Au3 Cs1 (101̄7) surface in R3̄m
functional: r2SCAN+rVV10
E_surf: 0.55 J m-2